Simulation summary

bare monoclinic ZrO2(-111), ordered monolayer of the thiol C8H18S (R-SH → RS* + H*, R = octyl, H* on a surface anion), 2.25 molecules per nm², 1 per cell / BEEF-vdW on rev-vdW-DF2 geometries (remark: this kind of calculation missed its lab check; such changes were mostly too negative) / work function shift relative to the uncoated surface, from the vacuum potential step in the absence of band bending: -0.69 eV
beta-Si3N4 (0001) with 6.0 OH and 6.0 NH groups per nm², HfCl4 adsorbed, simulation cell cross-section 1.50 nm² / transition-state theory on r2SCAN+rVV10 (remark: not checked against measurements; includes a surface proton's move; the slab has a lower form) / activation energy of non-dissociative desorption at 250 °C (Arrhenius): 1.40 eV / log10 of the prefactor of molecular desorption in s⁻¹ at 250 °C: 17.3 / log10(k_des/s⁻¹) for molecular desorption at 150 °C: 0.6 / log10(k_des/s⁻¹) for molecular desorption at 250 °C: 3.8 / log10(k_des/s⁻¹) for molecular desorption at 350 °C: 5.9 / log10(k_des/s⁻¹) for molecular desorption at 450 °C: 7.5